Computed values

MgHfPt2Bi2 (space group I-42d), (110) surface, 4.6 Å film by DFT-PBEsol → electron affinity (EA) 3.91 eV
trigonal Ti5Cu3Al2 (space group P3m1), Al_Ti^0 (site 2 of 5), 40-site supercell, all Δμ = 0 relative to the elemental phases by r²SCAN+D3(BJ) (remark: doubtful: it includes the strain energy of another functional's geometry) → defect formation enthalpy ΔHf -1.14 eV